Simulation summary

Sm5TlSi2 in I4/mcm, No. 140 was studied in r²SCAN+rVV10, where its shear modulus equals 33 GPa and its E equals 84 GPa. Within r²SCAN+U, Ca4Fe14O25 in P321, No. 150 is found to have a shear modulus of 68 GPa and an E of 178 GPa. Within DFT (r2SCAN), CdZn4Be3Se8 in Cmm2, No. 35 is found to have a shear modulus of 34 GPa and an E of 87 GPa. Mg5V4O9 in P-31m, No. 162 was studied in DFT (r2SCAN), where its shear modulus equals 116 GPa and its E equals 285 GPa.